When an Al interstitial defect in ZB indium(III) phosphide (q = +2, 1 unpaired spin, without phonon-carrier scattering) is calculated with HSE06 (partly with r2SCAN force constants) + T-matrix and Boltzmann transport (remark: the same calculation in r2SCAN missed its lab check on dopants that give free carriers; the defect's scattering is probably a little low; leaves out scattering by the defect's spin or reorientation), the defect concentration at which κ_latt(300 K) is 10% below its defect-free value is 3.7e+18 cm⁻³ and the defect concentration at which κ_latt(300 K) is 50% below its defect-free value is 5.6e+19 cm⁻³. When GaN in the zinc blende structure with P on 4.17% of anion sites (variable-cell relaxation to zero stress, Ga₄₈P₂N₄₆ supercell) is calculated with DFT (r2SCAN) (remark: not checked against measurements), the a lattice parameter is 4.538 angstrom. We ran r2SCAN+rVV10 on monolayer SnSSe on monolayer SnSe₂, Se-Sn-S from the bottom, in AbC AbC stacking (stacking notation starts at the bottom, capitals mark anions, common in-plane lattice imposed on the layers) (remark: not checked against measurements) and found that its distance from the top atomic plane of the lower layer to the bottom atomic plane of the upper layer is 3.152 angstrom, its potential step (top vacuum minus bottom vacuum) is -301.3 mV, its interlayer shear mode (SM) frequency for rigid layers is 16.3 1/cm, its interlayer breathing mode frequency in the rigid-layer approximation is 26.9 1/cm and its net number of electrons transferred per unit area from the lower layer to the upper layer is 0.02 ×10¹² cm⁻². When the vapor-phase ligand metathesis of TaHBr₄ with BH₃ giving TaH₂Br₃ and BH₂Br is calculated with r2SCAN-D4//ωB97X-D3(BJ) (remark: not checked against measurements), the heat of reaction ΔH at 298 K is 53.8 kJ mol⁻¹. We ran hybrid DFT (HSE06) on a Tc-for-Si substitution in alpha-quartz silicon dioxide in #154 (net spin moment: 3 μB for charge 0, 4 μB for charge -1) (remark: such values missed their lab check) and found that its full width at half maximum of the emission band at 0 K for electron capture at charge 0 is 0.57 eV and its PL band width W(0 K) for hole capture by the -1 state is 0.62 eV. When a Cl atom (bonded to W; accepting an H bond from O) of intact adsorbed WOCl4 on hydroxylated α-Al₂O₃(0001) slab carrying 15.3 bridging OH groups per square nanometer of surface (surface coverage 0.73 nm⁻²) is calculated with PBEsol ΔSCF on r2SCAN+rVV10 geometries (remark: its lab check passed, but had no case like this; a bond of the surface opens), the BE(Cl 2p3/2) relative to E_vac of the surface prior to adsorption (single-line experimental calibration) is 202.51 eV. When an H atom (of a hydroxyl; nearest O at 1.001 and 1.61 Å; its O has Zn at 1.99 Å (which has 4 O), Zn at 2.02 Å (4 O), Zn at 2.02 Å (3 O)) at interstitial H (charge -1; as a hydroxyl; nearest metals Zn at 2.1 Å, Zn at 2.3 Å, Zn at 2.4 Å, In at 2.5 Å and In at 2.7 Å) in In-Ga-Zn oxide (amorphous, 2:1:3 metal atomic ratio) is calculated with HSE06 on r2SCAN geometries (remark: such values missed their lab check, which had only other elements; a learned potential made the glass; the structure isn't a minimum in HSE06; metals trap two of the electrons, and in HSE06 such forms are almost never as stable as charge +1; includes a lasting rearrangement of the glass), the ²H quadrupole coupling constant C_Q is 0.187 MHz and the quadrupolar asymmetry parameter η_Q is 0.04. When the gas-phase protolysis TaH2Cp2I + HI → TaHCp2I2 + H2 is calculated with ωB97M-V//ωB97X-D3(BJ) (remark: this method missed its lab check on transition metals' reaction enthalpies), the heat of reaction ΔH at 298 K is -68.0 kJ mol⁻¹, the reaction free energy ΔG at 100 °C and 1 bar is -61.0 kJ mol⁻¹, the reaction free energy ΔG at 200 °C and 1 bar is -59.1 kJ mol⁻¹, the reaction free energy ΔG at 300 °C and 1 bar is -57.4 kJ mol⁻¹ and the reaction free energy ΔG at 400 °C and 1 bar is -55.7 kJ mol⁻¹.